Calculated properties

| crystal | case | theory | remark | log10 of the pseudo-first-order rate constant in s⁻¹ per free site, from the gas at 1 Torr and 25 °C | log10 of the pseudo-first-order rate constant in s⁻¹ per free site, from the gas at 1 Torr and 250 °C | log10 of the pseudo-first-order rate constant in s⁻¹ per free site, from the gas at 1 Torr and 600 °C |
|---|---|---|---|---|---|---|
| adsorbate-free Ge(100)-p(2×2), buckled dimers | etch step CHF3(g) → CHF2 (on 1 Ge) + F (on 1 Ge) (CHF3 breaking its C-F bond), cell area 1.28 nm² | transition-state theory on RPBE//r2SCAN+rVV10 | not checked against measurements | -21.9 | -11.7 | -6.0 |